Computed values

According to r2SCAN meta-GGA, the recoil ejection of SiF from the surface of initially clean asymmetric-dimer Si(100)-p(2×2) with F added to a coverage of 1.7 × 10¹⁴ atoms/cm² (center-of-mass impulse on SiF along the outward normal, with its Si atom 1.51 Å below the highest atom and 3 Si-Si bonds to the substrate, cell area 1.18 nm², T = 0 K) (remark: Bader's method divides the host's own bonds unreliably) has a Bader charge on the kicked Si atom before the kick of 0.85 e and an average Bader charge on the bonded Si neighbours prior to recoil of 0.22 e. At the r2SCAN meta-GGA level, the recoil ejection of SiH2 from the surface of Si$_{0.5}$Ge$_{0.5}$(100)(2×1) with one H at each end of every dimer, after taking up 0.8 × 10¹⁴ HCl/cm² (center-of-mass impulse on SiH$_2$ along the outward normal, with its Si atom 1.84 Å below the highest atom and 2 Si-Si bonds to the substrate, cell area 1.22 nm², T = 0 K) (remark: Bader's method divides the host's own bonds unreliably) shows a Bader charge on the kicked Si atom before the kick of 1.30 e and an average Bader charge on the bonded Si neighbours prior to recoil of 0.15 e.